Q: What does MS-B86bl give for YRu4Si6 in I-42m (remark: doubtful: it includes the strain energy of another functional's geometry)?
A: The ΔH_f is -0.51 eV per atom.